Crystal	Symmetry	Case	Method	ΔE_H* (anion site) [eV]
ZnVO(PO$_4$)	C2/c	(100) surface plane	r2SCAN+U	0.50
Ba$_2$V$_2$O$_7$	P$\bar{1}$	(001) surface plane	r2SCAN+U	0.05
CuV2O6	P-1	(101) surface	r2SCAN+U	-0.71
ZrV$_3$O$_9$	Cc	(010) surface plane	r2SCAN+U	-0.65
Mn$_4$Ta$_2$O$_9$	P$\bar{3}$c1	(0001) surface plane	r2SCAN+U	1.20
HfTi$_2$O$_6$	C2/m	(001) surface plane	r2SCAN+U	0.38
xanthiosite (Ni3(AsO4)2)	P21/c	(011) surface, on: anion	r2SCAN+U	-0.15
Sc3MoO6	R-3	(21-31) surface	r2SCAN+U	-0.76
CaV$_4$O$_{10}$	Pmm2	(010) surface plane	r2SCAN+U	-0.88
mullite-type Bi$_2$Al$_4$O$_9$	-	(001) surface plane	r2SCAN	0.05
MgTi$_2$O$_4$	I4$_1$/a	(110) surface plane	r2SCAN+U	0.52
ordered Ba$_{0.5}$Sr$_{0.5}$ZrO$_3$	I4mm	(110) surface plane	r2SCAN	1.21